Q: What does LAK on r²SCAN geometries give for an O atom (bonded to 4 In; to 4 In and 1 Zn without the defect; 3.76 Å from the defect) at an O vacancy (charge +2; the missing O was bonded to 3 In and 1 Ga; nearest metals Ga at 2.2 Å, In at 2.3 Å, In at 2.4 Å, In at 2.5 Å and Zn at 3.2 Å) in non-crystalline In–Ga–Zn oxide with [In]:[Ga]:[Zn] = 3:1:2 (remark: such values missed their lab check; a learned potential made the glass)?
A: The quadrupole coupling C_Q of ¹⁷O is 1.52 MHz.

Task: estimate the HSE06 on r²SCAN geometries result for interstitial N at the perfect 60° dislocation in Si (space group Fd-3m) (Burgers vector 1/2⟨110⟩, line along ⟨110⟩, glide plane (111), core structure: glide set, with a 5/7 ring and its core atoms paired along the line, one defect per 15.4 Å of line) (remark: the same calculation in r2SCAN missed its lab check).
Answer: binding energy to the dislocation (positive if they attract, charge 0) 1.90 eV, binding energy to the dislocation (positive if they attract, charge +1) 1.78 eV and binding energy to the dislocation (positive if they attract, charge -1) 1.91 eV

Task: estimate the r²SCAN-D4//PBE0-D3(BJ) result for the gas-phase reaction BMe2(OtBu) → BMe2(OH) + Me2C=CH2 (remark: not checked against measurements).
Answer: activation enthalpy at 298 K (one step) 200.6 kJ/mol

Q: What does transition-state theory on rev-vdW-DF2//r²SCAN+rVV10 give for the reaction OctPO3H2 → C8H18O3P* + H* (by C-H scission; OctPO3H2 = octylphosphonic acid) on W (110), bare (1.48 nm² surface unit cell, gas-phase pressure of 10 Pa) (remark: this method missed its lab check on sticking probabilities; crowded by its periodic images; with estimated vibrations)?
A: The log10 of the rate constant of the reaction from the adsorbed state in s⁻¹ (250 °C) is 6.7.

Task: estimate the DFT (r2SCAN) result for La-doped polar orthorhombic (Pca2_1) HfO2 with La on 6.25% of cation sites, compensating vacancies on 1.56% and uncompensated vacancies on 1.56% of the O sites (unstressed, one Hf30La2O62 special quasi-random structure, single-domain, long axis labelled 1, positive 3 along the polarization relative to the fluorite parent phase) (remark: not checked against measurements).
Answer: piezoelectric constant d33 -2.1 pm/V, piezoelectric constant d31 -4.1 pm/V, piezoelectric constant d32 -2.2 pm/V, piezoelectric constant d15 -4.5 pm/V, piezoelectric constant d24 5.9 pm/V and piezoelectric constant d33,f of a clamped film (along c) -3.93 pm/V

Q: What does ωB97M-V//ωB97X-D3(BJ) give for the gas-phase dissociative electron attachment e⁻ + TiH(NHMe)3 → Ti(NHMe)3⁻ + H (remark: not checked against measurements; a ground state's spin is unsure)?
A: The thermochemical threshold energy at 0 K is 2.81 eV.

Q: What does r²SCAN+rVV10 give for one Ne atom in non-crystalline Al2O3 (in the ring of 4 Al and 4 O forming one cell's limiting constriction, whose centre lies 1.62 Å from the nearest atom of the undistorted network, shortest contact 2.19 Å for Ne···O) (remark: a learned potential made the glass; bonds of the glass change)?
A: The length of the hop over the barrier is 4.7 Å, the largest net move of an atom of the glass in the hop over the barrier is 0.6 Å, the barrier of that single hop from its shallower side (at coarser settings) is 1.45 eV and the barrier of that single hop from its deeper side (at coarser settings) is 1.67 eV.

Q: What does B3LYP-D4/C-PCM give for aqueous Si-O scission with H2F3⁻ as the etching species (SiF3-OSi(OH)3 cluster for SiO2) (microsolvated by 3 extra waters, 1 mol/L etchant, associative route) (remark: this method missed its lab check)?
A: The Gibbs energy rise at 25 °C (between the two points that set ωB97M-V's barrier) is 24.0 kJ/mol.

Task: estimate the r²SCAN+rVV10 result for a single Au adatom on Au(111) under 1.5% biaxial tensile strain.
Answer: distance to the nearest Au atom (at the easiest hop's saddle) 2.63 Å, height above the clean surface's outermost atom (at the easiest hop's saddle) 1.93 Å, Bader charge (at the easiest hop's saddle) -0.09 e and magnitude of its Hirshfeld spin moment (at the easiest hop's saddle) 0.00 μB

Q: What does ωB97M-V//ωB97X-D3(BJ) give for the product adduct in the gas-phase ligand-exchange reaction of ZrF4 with AlH3 to give ZrHF3 and AlH2F (spin singlet) (remark: not checked against measurements)?
A: The enthalpy at 298 K relative to the separated reactants is -111.2 kJ/mol.

Task: estimate the binary-encounter-Bethe (BEB) theory on Hartree-Fock orbitals with an ωB97M-V threshold result for gaseous Cu(OH)2 (name: dihydroxocopper) (remark: not checked against measurements; its ionization threshold is unsure; Hartree-Fock's electronic state may differ from DFT's).
Answer: electron-impact ionization rate coefficient (Maxwellian electrons, kT = 2 eV) 8e-17 m³/s, electron-impact ionization rate coefficient (Maxwellian electrons, kT = 3 eV) 7.8e-16 m³/s, electron-impact ionization rate coefficient (Maxwellian electrons, kT = 5 eV) 6e-15 m³/s and electron-impact ionization rate coefficient (Maxwellian electrons, kT = 10 eV) 3.5e-14 m³/s

Q: What does harmonic transition-state theory on RPBE//rev-vdW-DF2 give for the reaction CHOH* → COH* + H* on Si-terminated tetragonal WSi2(112) (remark: the surface itself rearranges)?
A: The log10 of the forward rate constant in s⁻¹ (200 °C) is 2.1, the log10 of the forward rate constant in s⁻¹ (300 °C) is 4.1 and the log10 of the forward rate constant in s⁻¹ (400 °C) is 5.5.